## LiHo2Al (Fm-3m)
PBEsol, quasi-harmonic to first order results
orientationally averaged linear TEC α at T = 300 K (GGA-PBEsol): 11.1 ×10⁻⁶ K⁻¹
linear thermal expansivity α averaged from 300 K to 1000 K using the PBEsol functional: 11.7 ×10⁻⁶ K⁻¹
Grüneisen γ (PBEsol, 300 K): 1.02

## Na2Sn2O3 (No. 5)
r2SCAN results
theoretical smallest valence-to-conduction band separation at the same k-point: 2.27 eV